At the HSE06 level, LuSc₃Au₄Sn₄ (space group #215) (remark: doubtful: it includes the strain energy of another functional's geometry) shows an enthalpy of mixing ΔH_mix from the F4̄3m end members ScAuSn and LuAuSn of 1.943 meV atom⁻¹.